formula; symmetry; functional; remark; orientationally averaged effective hole mass (harmonic average) [m0]
BaF6Mn2; P-31m, No. 162; r²SCAN; doubtful; 7.225